Simulation summary

Formula; Space group; Method; Result
AlCo4Y4; C2/m, no. 12; r2SCAN; "stiffness matrix element C44 25.6 GPa; stiffness matrix element C55 28.8 GPa; stiffness matrix element C66 33.1 GPa; stiffness matrix element C15 -1.5 GPa; stiffness matrix element C25 -2.9 GPa; stiffness matrix element C35 -4.5 GPa"
SnGeP2O8; C2/m, no. 12; r2SCAN; "Bader partial charge averaged over Sn sites 1.62 e; Bader partial charge averaged over Ge sites 2.69 e; Bader partial charge averaged over P sites 3.89 e; Bader partial charge averaged over O sites -1.51 e"
Zn5Ba2Si; Cmcm, no. 63; r2SCAN; "plasma frequency ωp 2.34 eV; r.m.s. Fermi speed 3.04 ×10⁵ m/s; resistivity–mean free path product (ρλ) 31.5 ×10⁻¹⁶ Ω m²; min. plasma freq. 2.00 eV; ωp,max 2.89 eV; best-axis ρλ 21.6 ×10⁻¹⁶ Ω m²"
Ni6VGe; P4/mmm, no. 123; r2SCAN; K 224 GPa